Computed values

*SiCl3CH3 → *SiCl2CH3 + *Cl over Mo(110) by rev-vdW-DF2 (remark: this method missed its lab check; the saddle is mainly another motion than the bond's breaking) -> forward barrier Ea,fwd, referenced to the adsorbed reactant 0.22 eV, ETS − E(gas-phase reactant) -0.47 eV
the reaction Ru(CO)* → Ru* + CO* on Ru(0001) by r²SCAN+rVV10//rev-vdW-DF2 (remark: the same calculation in rev-vdW-DF2 missed its lab check) -> forward barrier Ea,fwd, referenced to the adsorbed reactant 0.27 eV
the reaction RhCp(CO)2* → Rh(cyclo[CCHCHCHCH])(CO)2* + H* on Rh(111) precovered with 5.1 H per nm², 1.57 nm² cell by r²SCAN+rVV10//rev-vdW-DF2 (remark: the same calculation in rev-vdW-DF2 missed its lab check on clean surfaces' barriers; the slab's lower magnetic state isn't used) -> forward barrier Ea,fwd, referenced to the adsorbed reactant 0.52 eV, ETS − E(gas-phase reactant) -3.10 eV, transition-state energy relative to that on the clean surface, both referenced to the gas phase 0.10 eV
surface reaction CCHCHCCCO_ads → CCHCHCC_ads + CO_ads over Ir(211) by rev-vdW-DF2 (remark: this method missed its lab check) -> forward barrier Ea,fwd, referenced to the adsorbed reactant 0.26 eV
the reaction CH3NH* → CH2NH* + H* on Si-terminated CoSi2(111) by optB88-vdW//rev-vdW-DF2 (remark: the same calculation in rev-vdW-DF2 missed its lab check) -> forward barrier Ea,fwd, referenced to the adsorbed reactant 1.39 eV